Computed values

Calculations on BaFeN2 (Cmce, #64) with r²SCAN yield a Ba phonon band center of 93 cm⁻¹, a Fe phonon band center of 291 cm⁻¹ and a N phonon band center of 426 cm⁻¹.

Calculations on NaHg2O2I (P6222, #180) with r²SCAN yield a Na phonon band center of 155 cm⁻¹, a Hg phonon band center of 88 cm⁻¹, an O phonon band center of 403 cm⁻¹ and an I phonon band center of 66 cm⁻¹.

Calculations on Hf2ZrNi4Bi4 (I-42m, #121) with r²SCAN yield a Hf phonon band center of 122 cm⁻¹, a Zr phonon band center of 173 cm⁻¹, a Ni phonon band center of 193 cm⁻¹ and a Bi phonon band center of 105 cm⁻¹.

With r2SCAN+rVV10, we obtain for Sr3TaAs3O (Pnma) a Sr phonon band center of 117 cm⁻¹, a Ta phonon band center of 159 cm⁻¹, an As phonon band center of 151 cm⁻¹ and an O phonon band center of 427 cm⁻¹.

Calculations on RhP3 (Im-3) with r²SCAN yield a Rh phonon band center of 216 cm⁻¹ and a P phonon band center of 346 cm⁻¹.

Calculations on BaLaAgO3 (P21/m, #11) with r²SCAN yield an Ag phonon band center of 102 cm⁻¹, a Ba phonon band center of 95 cm⁻¹, a La phonon band center of 130 cm⁻¹ and an O phonon band center of 330 cm⁻¹.

With r2SCAN+U, we obtain for CuCoO2 delafossite a Cu phonon band center of 177 cm⁻¹, a Co phonon band center of 359 cm⁻¹ and an O phonon band center of 563 cm⁻¹.

With r²SCAN, we obtain for BaCaCuO3 (C2/m) a Ba phonon band center of 114 cm⁻¹, a Ca phonon band center of 209 cm⁻¹, a Cu phonon band center of 221 cm⁻¹ and an O phonon band center of 344 cm⁻¹.

With r²SCAN, we obtain for Mn2TiS4 (C2/m, #12) an average phonon wavenumber of 203 cm⁻¹, a Debye temp. (from avg. phonon frequency) of 390 K, a max. phononic bandgap width of 0 cm⁻¹, a vibrational energy at 0 K of 37.8 meV/atom and a constant-volume specific heat capacity at 298 K of 0.558 J g⁻¹ K⁻¹.

Calculations on Ag2MnSb2S6 (C2/m) with r²SCAN yield an Ag phonon band center of 76 cm⁻¹, a Mn phonon band center of 136 cm⁻¹, a Sb phonon band center of 117 cm⁻¹ and a S phonon band center of 189 cm⁻¹.

Calculations on CaAu2 (Imma, #74) with r²SCAN yield a Ca phonon band center of 145 cm⁻¹ and an Au phonon band center of 77 cm⁻¹.

Calculations on argentojarosite (AgFe3(SO4)2(OH)6) with r2SCAN+U yield an Ag phonon band center of 55 cm⁻¹, a Fe phonon band center of 246 cm⁻¹, a H phonon band center of 1664 cm⁻¹, a S phonon band center of 679 cm⁻¹ and an O phonon band center of 474 cm⁻¹.

Calculations on CsTbCdTe3 (Cmcm) with r2SCAN+rVV10 yield a Cs phonon band center of 53 cm⁻¹, a Tb phonon band center of 88 cm⁻¹, a Cd phonon band center of 100 cm⁻¹ and a Te phonon band center of 97 cm⁻¹.

With r²SCAN, we obtain for delta1-LiZnPO4 a Li phonon band center of 408 cm⁻¹, a Zn phonon band center of 185 cm⁻¹, a P phonon band center of 644 cm⁻¹ and an O phonon band center of 519 cm⁻¹.

With r²SCAN, we obtain for SrGe2O5 (C2/c, #15) a Sr phonon band center of 154 cm⁻¹, a Ge phonon band center of 284 cm⁻¹ and an O phonon band center of 472 cm⁻¹.

With r²SCAN, we obtain for LuCu2Si2 (I4/mmm, #139) a Lu phonon band center of 99 cm⁻¹, a Cu phonon band center of 161 cm⁻¹ and a Si phonon band center of 327 cm⁻¹.